DFT results

Formula & Space group & Case & Functional & Remark & Result \\
\hline
hexagonal ZrAuIn & P6$_{3}$/mmc, hexagonal & - & r²SCAN & - & ΔE$_{f}$ -0.51 eV atom⁻¹ \\
hexagonal BaCa$_{5}$Sr$_{2}$Ta$_{4}$O$_{18}$ & P$\bar{6}$, hexagonal & - & PBEsol & doubtful: the cell and its end members may not have kept one structure & energy of mixing ΔE$_{mix}$ (reference states: Ba$_{3}$SrTa$_{2}$O$_{9}$ and Ca$_{3}$SrTa$_{2}$O$_{9}$, both in space group P63/m) -4.893 meV atom⁻¹ \\
trigonal Rh$_{2}$In$_{3}$ & P$\bar{3}$m1, trigonal & 4 GPa & LDA & - & average DOS within approximately ±0.2 eV of the Fermi level 0.633 states/eV per atom \\
tetragonal PtAg$_{2}$Cu$_{4}$ & I4/mmm, tetragonal & - & r2SCAN+SOC & - & average DOS within approximately ±0.2 eV of the Fermi level 0.328 states/eV per atom \\
cubic TiNbMoPt & F$\bar{4}$3m, cubic & same cell size and shape as TiNbMoCo & BEEF-vdW & without LO-TO splitting & top zone-centre optical mode 254 1/cm \\
YCuSeTe & R-3m & on the lattice of LaCuSeTe & PBEsol & - & wavenumber of the lowest-lying optical phonon at the Brillouin zone centre (negative if imaginary) 41.42 1/cm \\
RhCu7 & P4/mmm & - & PET-OMAD-S (machine-learned potential) & - & elastic stiffness constant C$_{44}$ 90.29 GPa; Hill-averaged Poisson ratio 0.353; longitudinal sound velocity v$_{l}$ (polycrystalline) 4.903 km/s; transverse sound velocity v$_{t}$ of the polycrystalline aggregate 2.337 km/s; Debye temperature derived from elastic moduli 345.3 K \\
cubic VRuFe$_{4}$ & F$\bar{4}$3m, cubic & - & r²SCAN & doubtful & ΔE$_{f}$ 0.04 eV atom⁻¹ \\
monoclinic K$_{2}$AlInO$_{4}$ & P2/m, monoclinic & - & LDA & - & conduction-band effective mass 0.35 m0 \\
orthorhombic LaNi$_{4}$Ge & Cmmm, orthorhombic & - & r²SCAN & - & V/N 14.5 Å^3/atom \\
tetragonal Ni$_{2}$CuSn & I4/mmm, tetragonal & (001) in-plane biaxial strain of +2%, no out-of-plane cell relaxation & PBEsol & - & calculated energy gap 0.00 eV \\
tetragonal VTaNbC$_{3}$ & P4mm, tetragonal & - & PET-OMat-S (machine-learned potential) & - & bulk modulus B 294 GPa \\
tetragonal PdIn$_{6}$ & P4/mmm, tetragonal & - & BEEF-vdW & - & V/N 26.7 Å^3/atom \\
CaN6 & Fddd & - & r²SCAN & - & calculated energy gap 3.90 eV \\
CdMg3ZnS2Te3 & Cm & -2.4% biaxial strain in the (001) plane & MACE-MPA-0 (machine-learned potential) & - & strain energy E$_{s}$ 6.241 meV atom⁻¹; mean in-plane stress (negative in compression) -1.419 GPa \\
MgHg2O3 & Pmm2 & - & HSE06 & - & calculated smallest direct gap 0.929 eV \\